Calculated properties

Calculations on RbSnTeCl (Pmn21) with a search for surface states (r²SCAN) yield a calculated part of the gap that surface states fill of 0.01 eV, a calculated reach of filled surface states into the gap of 0.01 eV and a calculated reach of empty surface states into the gap of 0.00 eV.